Simulation summary

Compound, Space group, expt., Theory, Result
VO(OH), Pmn21, "VO(OH) (montroseite, Pnma): density = 4 g/cm³", DFT-r2SCAN, calculated density 4.27 g/cm³; E_compound − E_competing phases 12 meV per atom; cohesive energy of the solid 5.23 eV atom⁻¹; Fermi-level density of states 0.32 per eV per atom
ZnIn3SnN5, "Cm, no. 8", -, DFT-r2SCAN, calculated density 6.72 g/cm³; E_compound − E_competing phases 40 meV per atom; cohesive energy of the solid 3.63 eV atom⁻¹
Rb2PbO3, "Cmcm, no. 63", "Rb2PbO3 (Pnma): density = 5.69 g/cm³ (directly measured, not X-ray density)", DFT-PBE, calculated density 5.50 g/cm³; E_compound − E_competing phases 6 meV per atom; cohesive energy of the solid 3.49 eV atom⁻¹
RhBiPo, P213, -, r2SCAN+rVV10, calculated density 11.72 g/cm³; E_compound − E_competing phases -27 meV per atom; cohesive energy of the solid 3.88 eV atom⁻¹; Fermi-level density of states 0.08 per eV per atom